First-principles data

crystal & system & method & remark & transition level above valence band of amorphous InGaZnO4 (+2/0) [eV] \\
\hline
an O vacancy near the interface of amorphous SiO2 on amorphous InGaZnO4 & 0.8 Å into the amorphous InGaZnO4 from interface 1, at a site bonded to 1 Ga + 1 In + 1 Si & DFT-r2SCAN & one site in one model; one charge is only metastable; the glass itself may hold the carrier; a lower structure may be missing; the same calculation in HSE06 missed its lab check & 2.21 \\